Simulation summary

1. Na2Sb2TeSe3 (P1): SCAN effective mass of electrons 0.23 m₀
2. Al2YLaO6 (Imm2): r2SCAN+rVV10 effective mass of electrons 0.75 m₀
3. ordered In0.5Al0.5N (P-3m1): LDA effective mass of electrons 0.21 m₀
4. KGaBr6 (P1): LDA (remark: doubtful: the k-points may have missed a band edge, or a crossing of bands) effective mass of electrons 2.75 m₀
5. ZrTi2GeO8 (Cm), at 5 GPa: r²SCAN effective mass of electrons 1.15 m₀
6. I3F (Cmc2_1): rev-vdW-DF2 effective mass of electrons 0.35 m₀
7. HgGa4As4S (R3m), -1.2% biaxial strain in the (10-10) plane: PBEsol (remark: doubtful: the gap is so narrow that the bands may be inverted) effective mass of electrons 0.03 m₀
8. Y2SeO6 (I-42m), keeping the Y2SO6 lattice: LDA effective mass of electrons 0.66 m₀
9. CsBaP (P4/nmm): r²SCAN effective mass of electrons 0.34 m₀
10. Sr3Sc4O9 (R3): r²SCAN effective mass of electrons 0.78 m₀
11. Na2SeO4 (Cmcm), +1.5% [010] uniaxial strain: r²SCAN effective mass of electrons 0.56 m₀
12. COTe (R3m), at 2 GPa: PBEsol+D3 effective mass of electrons 0.74 m₀
13. cubic Hf3N4 (I-43d): HISS effective mass of electrons 0.38 m₀
14. C14H8S6 (P2_1/c), at 1 GPa: rVV10 effective mass of electrons 2.02 m₀
15. GaLaTeSe (Pm): r²SCAN effective mass of electrons 0.48 m₀
16. ordered CdSi0.5Ge0.5P1.5Sb0.5 (P1): r²SCAN effective mass of electrons 0.13 m₀